First-principles data

Formula  Space group  System  Theory  Remark  Energy relative to the I4̄2d ordering [meV/atom]
CdGeAs₂ (cadmium germanium arsenide)  Aem2  -  LDA  doubtful: it includes the strain energy of another functional's geometry  32.12
ZnSnP₂ (zinc tin phosphide)  Fdd2  I-4 order  PBEsol  -  0.000
CuGaS2  Amm2  -  LAK  doubtful: it includes the strain energy of another functional's geometry  107.7